First-principles data

CaRuCoAs2 [I-4m2], (100) slab, 4.0 Å film by DFT (r2SCAN) (remark: doubtful: it includes the strain energy of another functional's geometry) → surface energy 1.21 J/m²
NbAs2 [C2/m], (110) surface, 9.3 Å film by WC (remark: doubtful: it includes the strain energy of another functional's geometry) → surface energy 1.56 J/m²
Sr5CaO6 [C2/m], (010) slab, 10.8 Å film by DFT (r2SCAN) → surface energy 1.26 J/m²
Mg6PtGa2 [P-62m], (10-10) slab, 13.4 Å film by DFT-PBEsol → surface energy 0.89 J/m²